{"compound": "zinc sulphide", "space_group": "P3m1", "system": "shear strain of +4.5% between the [11̄00] and [112̄0] directions", "method": "Stillinger-Weber (force field)", "E(ε) − E(0) [meV/atom]": 3.013, "σ_shear [GPa]": 1.171}
{"compound": "Zn₆S₅Se", "space_group": "P3m1", "system": "under biaxial strain of -2% in the (0001) plane", "method": "Stillinger-Weber (force field)", "E(ε) − E(0) [meV/atom]": 6.489, "half-trace of the in-plane stress tensor (compression negative) [GPa]": -2.794}
{"compound": "PbSnO₂", "system": "2D form, biaxially strained in plane by +1.6%", "method": "PBE", "remark": "doubtful", "E(ε) − E(0) [meV/atom]": 3.364}
{"compound": "Ba₂CaAs₂", "space_group": "Cmc2₁", "system": "under biaxial strain of +3.6% in the (001) plane", "method": "PBEsol", "remark": "doubtful", "E(ε) − E(0) [meV/atom]": 14.07}
{"compound": "ordered W₀.₅Mo₀.₅B₂", "space_group": "P3̄m1", "system": "under biaxial strain of -1.2% in the (0001) plane", "method": "MACE-MPA-0 (machine-learned potential)", "E(ε) − E(0) [meV/atom]": 5.328, "half-trace of the in-plane stress tensor (compression negative) [GPa]": -7.674}
{"compound": "TiCoCu₂", "space_group": "P4mm", "system": "under biaxial strain of +1.5% in the (001) plane", "method": "MACE-MPA-0 (machine-learned potential)", "E(ε) − E(0) [meV/atom]": 3.715, "half-trace of the in-plane stress tensor (compression negative) [GPa]": 3.160}
{"compound": "indium phosphate", "space_group": "Pnma", "system": "+2.4% strain along [010], no Poisson relaxation", "method": "PBEsol", "E(ε) − E(0) [meV/atom]": 3.020, "uniaxial stress (+ tensile, − compressive) [GPa]": 3.687}
{"compound": "Na₄MgTe₂Cl₂", "space_group": "I4/mmm", "system": "-2.25% uniaxial strain parallel to [110]", "method": "SevenNet-l3i5 (machine-learned potential)", "E(ε) − E(0) [meV/atom]": 1.200, "uniaxial stress (+ tensile, − compressive) [GPa]": -0.653}
{"compound": "w-BN", "space_group": "P63mc", "system": "+1.2% uniaxial strain along [1-100]", "method": "PET-OMAD-S (machine-learned potential)", "E(ε) − E(0) [meV/atom]": 2.156, "uniaxial stress (+ tensile, − compressive) [GPa]": 9.879}
{"compound": "ordered WS₀.₂₅Se₁.₇₅", "space_group": "Cm", "system": "-1.5% uniaxial strain parallel to [100]", "method": "r2SCAN+rVV10", "E(ε) − E(0) [meV/atom]": 0.812, "uniaxial stress (+ tensile, − compressive) [GPa]": -0.795}
{"compound": "Al₃As₂Sb", "space_group": "P3m1", "system": "under biaxial strain of -3% in the (112̄0) plane", "method": "PBEsol", "E(ε) − E(0) [meV/atom]": 19.05, "half-trace of the in-plane stress tensor (compression negative) [GPa]": -4.085}
{"compound": "SiO2", "space_group": "C2221", "system": "+2% biaxial strain in the (001) plane", "method": "r²SCAN", "E(ε) − E(0) [meV/atom]": 1.600, "half-trace of the in-plane stress tensor (compression negative) [GPa]": 1.272}